Ag₂ZnSnTe₃Se (space group Cm, #8) by Boltzmann equation in r²SCAN+rVV10 → off-diagonal share of the lattice thermal conductivity at 300 K from r2SCAN Boltzmann transport 10.07 %, r2SCAN+vdW average phonon linewidth-to-frequency ratio at 300 K 5.7 %
ordered SnSe₀.₅S₀.₅ (space group P2₁/c, #14), temperature: 600, bands: hse06, carriers: holes, doping: 19 by perturbation theory (r²SCAN) → high-frequency dielectric constant used as input to AMSET 13.7
In₂Te₂Se (space group Cc, #9), temperature: 600, bands: hse06, carriers: electrons, doping: 19 by AMSET without the carriers' screening of phonons (r²SCAN's bands fitted to HSE06's, with spin-orbit coupling) → Seebeck coefficient calculated with AMSET at 600 K and an electron concentration of 10¹⁹ cm⁻³ -174 μV K⁻¹, maximum n-type power factor at 600 K (AMSET) 5.8 μW/(cm K²), AMSET power factor at 600 K and optimal electron doping along the most favourable axis 19.3 μW/(cm K²), ratio of the maximum n-type power factor along the best axis to the worst-axis power factor at the same carrier concentration (AMSET, 600 K) 2.9, peak n-type ZT at 600 K with an assumed lattice thermal conductivity 0.21
CaLaCrTiO₆ (space group Pc, #7) by PBEsol, on the structure from r²SCAN+U, of the electrons alone, at long wavelengths → PBEsol refractive index 2.698, Δn (PBEsol) 0.043
orthorhombic strontium zirconium trioxide (space group Pnma, #62) by phonons at Γ and the response to a field (r²SCAN) → static dielectric constant ε_s (AMSET input) 35.7, effective polar-optical-phonon (POP) energy 72 meV
spinel cadmium thioindate(210) surface by r²SCAN+rVV10 → surface energy 0.75 J/m²
MgCd₂S₃ (space group Cmc2₁, #36) by r²SCAN → G 18 GPa, modulus of elasticity in tension 49 GPa
ScZrAs₂ (space group R3̄m, #166) by r²SCAN → formation energy from the elements -1.45 eV per atom